PBEsol run on BeZn3SeTe3 [Cm] (remark: without LO-TO splitting) finished: highest-frequency Γ mode without LO–TO splitting = 444 cm⁻¹